Calculated properties

| compound | case | method | remark | apparent barrier (transition state vs. separated reactants) [eV] | energy barrier with respect to the adsorbed state [eV] |
|---|---|---|---|---|---|
| amorphous SiO$_2$ surface bearing 4.1 OH groups per nm² | reaction O-[C3H9Si]* + HfCp2Cl2 → O-Hf(C5H5)2Cl* + [C3H9Si]Cl (HfCp2Cl2 = dichlorobis(cyclopentadienyl)hafnium) at a full inhibitor layer of (dimethylamino)trimethylsilane (bound by SiMe3(NMe2) + H* → SiC3H9* + C2H7N; 2.8 per nm²), 1.45 nm² supercell | rev-vdW-DF2//r2SCAN+rVV10 | not checked against measurements; a higher saddle may lie on the way; one patch of a glass that a learned potential made; the slab has a lower form | 2.29 | 2.85 |